* tetragonal Sc<sub>5</sub>Pt<sub>4</sub>Li (#123): r²SCAN V/N 18 Å3/atom
* tetragonal Ni<sub>12</sub>MgSi<sub>3</sub> (#123): GGA-PBEsol V/N 11 Å3/atom
* rhombohedral Na<sub>4</sub>ZnSb<sub>2</sub> (#166): SOGGA V/N 31 Å3/atom
* Ti<sub>2</sub>AlN MAX phase: HSEsol V/N 13 Å3/atom
* cubic ZnO<sub>2</sub> (zinc dioxide) (#225): DFT-LDA V/N 9 Å3/atom
* orthorhombic V<sub>15</sub>Fe (#65), at 16 GPa: GGA-PBEsol V/N 12 Å3/atom
* tetragonal CeAsSb (#129): SevenNet-0 (machine-learned potential) V/N 26 Å3/atom
* tetragonal Co<sub>2</sub>Ir<sub>4</sub>GaAl (#123): r2SCAN+rVV10 V/N 13 Å3/atom
* trigonal Hg<sub>2</sub>CdTe<sub>3</sub> (#164): r²SCAN V/N 28 Å3/atom
* monoclinic CoCu<sub>6</sub>Al<sub>7</sub> (#10): MACE-MPA-0 (machine-learned potential) V/N 13 Å3/atom
* Ba2NbSnO6 (P4/mmm): r²SCAN V/N 14 Å3/atom
* rhombohedral Ga<sub>4</sub>B<sub>3</sub>N<sub>6</sub>Sb (#160): GGA-PBEsol V/N 11 Å3/atom
* tetragonal SnHgZn<sub>2</sub>S<sub>4</sub> (#121): GGA-PBEsol V/N 24 Å3/atom
* tetragonal CrCo<sub>8</sub> (#139), +0.8% uniaxial strain along [100]: GGA-PBEsol (remark: doubtful) V/N 10 Å3/atom
* tetragonal YCu<sub>2</sub>AlCd (#107), at 5 GPa: SevenNet-0 (machine-learned potential) (remark: doubtful: it relaxed to a cell whose proportions differ from the given one's by over 8%) V/N 17 Å3/atom
* monoclinic Pb<sub>2</sub>CdO<sub>2</sub>I<sub>2</sub> (#12): vdW-DF-cx V/N 25 Å3/atom